| Crystal | Symmetry | System | Method | Lowest optical phonon frequency at Γ (imaginary shown as negative) [cm⁻¹] |
|---|---|---|---|---|
| NiGaZn2 | P4/mmm | - | DFT (PBE) | 45.73 |
| ordered KCl0.5Br0.5 | R-3m | +1.5% uniaxial strain along [11-20] | DFT (PBE) | 78.80 |
| SnGe3S4 | C2/m | - | PET-OMAD-S (machine-learned potential) | -70.16 |
| GaBP2 | P-4m2 | - | SevenNet-0 (machine-learned potential) | 167.6 |
| KAgBr2 | P-3m1 | - | PET-MAD-S 1.6 (machine-learned potential) | 55.38 |
| HfZrTi2Si4 | Pm | - | MACE-MPA-0 (machine-learned potential) | 118.2 |
| Sn2GeAl5 | P3m1 | - | PET-MAD-S 1.6 (machine-learned potential) | 49.59 |
| SnPbO2 | P4mm | -4.5% biaxial strain in the (001) plane | DFT-LDA | 104.4 |
| Fe2PtNi | Cmmm | - | MACE-MPA-0 (machine-learned potential) | 99.63 |
| ordered Cd0.5Hg0.5Te | P-4m2 | -1% biaxial strain in the (100) plane | SevenNet-0+D3(BJ) (machine-learned potential) | 16.61 |
| zinc-blende Si0.5Ge0.5 | F-43m | +0.8% biaxial strain in the (110) plane | GFN1-xTB (tight binding) | 322.1 |
| cadmium indium telluride | I-4 | on the lattice of CdGa2Te4 | DFT-LDA | 42.13 |
| AgAu2N | P4/mmm | +1% biaxial strain in the (001) plane | PET-OMat-S (machine-learned potential) | 26.09 |
| elpasolite Cs2NaBiF6 | Fm-3m | - | DFT (PBEsol) | 46.96 |
| barium germanate | R32 | - | DFT (PBE) | -196.2 |
| CuAlTi2O6 | R3 | -3% uniaxial strain along [1-100] | rigid-ion Morse (force field) | 113.7 |